Computed values

rev-vdW-DF2 run on decomposition of surface-bound CH₃CH₂CHC to surface-bound CH₂CH₂CHC and hydrogen adatom on Ir(211) (remark: not checked against measurements) finished: reaction energy (each species adsorbed separately) = -0.40 eV
B3LYP-D4/C-PCM run on the first intermediate in the aqueous cleavage of the Si-O bond of Si(NH2)3-OSiH3 (a cluster model of silicon oxynitride) by water, 3 further explicit waters, in pure water, associative path; at this point: adduct finished: Si-O distance (bond to the leaving group) = 1.699 Å
HSE06 at r2SCAN's lattice run on alpha-quartz SiO2 [P3221], Al on Si's site next to C on Si's site, charge -1, C1 symmetry, local vibrational mode: the 3rd highest of 5, in a phonon gap (remark: its lab check passed, but had no case like this) finished: harmonic wavenumber = 1010 cm-1
one-shot HSE06 on r2SCAN+rVV10 orbitals and geometries run on free-standing HfO₂ slab (parent phase: monoclinic P21/c, orientation: (011), cation layers: 8), surface loading of 3 HCl for every 37 Å² of each face (remark: not checked against measurements; some molecules are loosely bound and turn easily; sensitive to the arrangement of H; the k-mesh can miss a band edge) finished: electron affinity (from the bulk band edge, mean of both faces) = 3.75 eV